Simulation summary

Within r2SCAN meta-GGA, rhombohedral BiAlO3(11-20) [R3c, no. 161] (10.7 Å film) is found to have an electron affinity of 3.57 eV.
A sheet of HfZrS4 was studied in r2SCAN meta-GGA, where its electron affinity equals 5.19 eV.
The (0001) surface of hexagonal LaCl3 [P63/m] (6.6 Å film) was studied in r2SCAN+D3(BJ), where its electron affinity equals 3.32 eV.
A two-dimensional structure of GeTiO3 was studied in DFT (PBEsol), where its electron affinity equals 3.98 eV.
A film, in (110) orientation, of InP (about 12 Å thick, with Sb for the outermost P) was studied in DFT (PBE), where its electron affinity equals 3.79 eV.
Within revTPSS, a two-dimensional structure of ZrSn3S8 [C2/m, no. 12] (2 layers) is found to have an electron affinity of 5.83 eV.
Within DFT (PBEsol), In2Ga2AlAs5(11-20) [R3m, no. 160] (8.3 Å film) is found to have an electron affinity of 4.03 eV.
Within vdW-DF-cx, a two-dimensional structure of WSSe [Cm, no. 8] (1 layer) (remark: doubtful) is found to have an electron affinity of 4.10 eV.
Within r2SCAN meta-GGA, NaLaOSe(11-20) [R3m, no. 160] (10.0 Å film) is found to have an electron affinity of 2.11 eV.
Within DFT (PBE), CuPt-ordered Ga2AsSb(11-20) [R3m, no. 160] (6.3 Å film) is found to have an electron affinity of 4.61 eV.
Within HSEsol, a two-dimensional structure of CrOBr is found to have an electron affinity of 4.03 eV.
Within HSE06@PBE, ZrO2(100) [P4_2/nmc, no. 137] (9.0 Å film) is found to have an electron affinity of 1.38 eV. As measured, ZrO2 (phase not stated) has an electron affinity of 2.5 eV.
The (100) surface of LiGaO2 [Pna21] (8.1 Å film) was studied in PW91, where its electron affinity equals 3.73 eV.
The (11-20) surface of InGaO3 [R3c] (10.5 Å film) was studied in DFT (PBEsol), where its electron affinity equals 5.58 eV.
Within r2SCAN meta-GGA, a two-dimensional structure of 3R-MoSSe [R3m, no. 160] (3 layers) (remark: doubtful) is found to have an electron affinity of 5.59 eV.
Within DFT-LDA, rutile TiO2(100) (9.2 Å film) is found to have an electron affinity of 5.48 eV. In the lab, TiO2 (rutile, P42/mnm) shows an electron affinity of 3.9 eV (approximate).
Within r2SCAN meta-GGA, rock-salt AgCl(001) [Fm-3m, no. 225] (8.2 Å film) is found to have an electron affinity of 4.06 eV. In experiments on AgCl (Fm-3m), the electron affinity is 3 eV.
Within PBE+D3(BJ), a two-dimensional structure of ZrSnS4 [P2/m, no. 10] (3 layers) is found to have an electron affinity of 6.37 eV.
rock-salt PbTe(001) (16.1 Å film) was studied in vdW-DF-cx, where its electron affinity equals 3.86 eV. In experiments on PbTe (Fm-3m), the electron affinity is 4.6 eV.
InGaAlP3(010) [Cm, no. 8] (7.9 Å film) was studied in r2SCAN meta-GGA, where its electron affinity equals 4.01 eV.
Within PBE+D3(BJ), a two-dimensional structure of Sc2Te3 [R-3m, no. 166] (2 layers) is found to have an electron affinity of 4.84 eV.
A film, in (110) orientation, of InN (about 11 Å thick, with Ga for the outermost In) was studied in DFT (PBEsol), where its electron affinity equals 5.16 eV.
NaS2(110) [I-42d, no. 122] (10.3 Å film) was studied in HSE06@PBE, where its electron affinity equals 3.22 eV.
Within HSE06 hybrid DFT, the (100) surface of Sc2O3 [C2/m] (22.5 Å film) is found to have an electron affinity of 2.01 eV.
A film, in (10-10) orientation, of ZnTe (about 11 Å thick, with S for the outermost Te) was studied in DFT (PBEsol), where its electron affinity equals 4.05 eV.
A two-dimensional structure of BP [P6_3/mmc, no. 194] (3 layers) was studied in rev-vdW-DF2, where its electron affinity equals 5.15 eV.
Within PBE+U, Se substituting for Cl in a sheet of CrOCl (25% Se) (remark: doubtful) is found to have an electron affinity of 5.56 eV.
zinc-blende CdS(110) (8.4 Å film) was studied in PW91, where its electron affinity equals 4.39 eV. In experiments on CdS (P63mc), the electron affinity is 4.5 eV (n-type).
SnSiO4(110) [C222_1, no. 20] (10.2 Å film) was studied in DFT (PBEsol), where its electron affinity equals 5.83 eV.
Within WC, SnGeSi4(010) [Imm2, no. 44] (6.0 Å film, hydrogen-capped) is found to have an electron affinity of 3.23 eV.
Within r2SCAN meta-GGA, LaTaO4(010) [P2/c, no. 13] (17.0 Å film) is found to have an electron affinity of 2.63 eV.
The (100) surface of GeTiO4 [P-421m] (9.1 Å film) was studied in DFT-LDA, where its electron affinity equals 6.21 eV.